Calculated properties

At the DFT (PBEsol) level, Eu2Pd3 [No. 71] shows a lowest optical phonon frequency at Γ (imaginary shown as negative) of 60.90 cm^-1.
According to DFT (r2SCAN), HgSe6Zn5 [No. 21] has a theoretical VBM–CBM gap of 1.3 eV.
At the PET-MAD-S 1.6 (machine-learned potential) level, LaPdPtY [No. 38] shows an average volume per atom of 24 Å^3/atom.
At the DFT (r2SCAN) level, Pb3MgSe4 [P4/mmm] (remark: without LO-TO splitting) shows a highest Γ-point phonon frequency of 224 cm^-1.
According to DFT (PBEsol), Sc2InSe [R-3m] has a Debye temperature Θ_D from the average sound velocity of 317.9 K.
According to DFT (PBEsol), Na2SrO2 [P-3m1] has a lattice constant a of 3.746 Å, a c of 6.186 Å, a ρ of 3.658 g/cm3 and a mean NN distance of 2.381 Å.
According to DFT-LDA, β-NTa2 has an average volume per atom of 13 Å^3/atom.
According to DFT (PBEsol), S2Sc2Se [No. 6] has a directionally averaged hole effective mass (harmonic mean) of 0.359 m0, a Voigt–Reuss–Hill shear modulus of 26.43 GPa, a modulus of elasticity (Hill average) of 66.40 GPa, a highest phonon frequency at q = 0 for the cell used in the calculation of 363.1 cm^-1, a mixing enthalpy with respect to P21/m Sc2Se3 and P21/m Sc2S3 of 3.463 meV/atom and a Voigt-Reuss-Hill Poisson ratio ν_VRH of 0.256.
At the hybrid DFT (HSE06) level, BHfRu3 [No. 221] shows a Voigt-Reuss-Hill Poisson ratio ν_VRH of 0.234, a longitudinal sound velocity v_l (polycrystalline) of 6.455 km s⁻¹, a transverse wave speed c_T in a polycrystalline solid of 3.805 km s⁻¹ and a Debye temperature Θ_D from the average sound velocity of 526.7 K.
At the optPBE-vdW level, Cu3PSe4 [I-42m] shows a Voigt–Reuss–Hill shear modulus of 24.08 GPa, a modulus of elasticity (Hill average) of 63.74 GPa, an elastic stiffness constant C11 of 81.11 GPa, an elastic stiffness constant C12 of 48.49 GPa, an elastic stiffness constant C13 of 51.28 GPa and an elastic stiffness constant C33 of 77.60 GPa.
According to DFT (r2SCAN), Li2O4Rb2Th [No. 12] (+2.25% biaxial strain in the (010) plane) has a longest O–X distance (X = first-shell neighbor) of 2.331 Å and a lattice strain perpendicular to the (010) planes of -0.589 %.
At the hybrid DFT (HSE06) level, ordered Cs3AuI0.5Br1.5 [No. 5] shows a theoretical VBM–CBM gap of 3.8 eV.